First-principles data

We ran r²SCAN+rVV10 on a freestanding ZrO2 membrane with (111) faces and 5 cation layers, derived from the polar oIII polymorph (Pca2_1) (polar axis c, positive face has 1 O swapped out for N and negative face gains an equal number of H⁺ per 46 Å² cell) (remark: not checked against measurements; sensitive to the arrangement of H; the k-mesh can miss a band edge) and found that its surface ionization energy at the positive end of the polarization is 6.68 eV, its IE of the P⁻ face is 6.27 eV, its electron affinity (positive polarization face) is 2.51 eV, its electron affinity χ of the negatively poled surface is 2.10 eV and its calculated band gap Eg (counting any surface states) is 4.17 eV.

We ran r²SCAN+rVV10 on a free-standing (010) slab of monoclinic (P21/c) HfO2 with 6 cation layers (adsorbate density 1 HF/26 Å² on each face) (remark: the same calculation in HSE06 missed its lab check; sensitive to the arrangement of H; the k-mesh can miss a band edge) and found that its mean bulk-based ionization potential (IP) of the top and bottom surfaces is 7.87 eV.

When a freestanding Hf0.5Zr0.5O2 membrane with (101) faces and 4 cation layers, derived from the polar oIII polymorph (Pca2_1) (spontaneous polarization along c, Hf and Zr on alternating atomic planes, 1 × 2 lateral cell, positive face gains and negative face loses 1 O²⁻ per 74 Å²) is calculated with one-shot HSE06 on r²SCAN+rVV10 orbitals and geometries (remark: not checked against measurements; it may have no barrier to the lower form; only metastable; the k-mesh can miss a band edge), the surface ionization energy at the positive end of the polarization is 7.06 eV, the IE of the P⁻ face is 6.88 eV, the electron affinity (positive polarization face) is 2.17 eV, the electron affinity χ of the negatively poled surface is 2.00 eV and the calculated band gap Eg (counting any surface states) is 4.89 eV.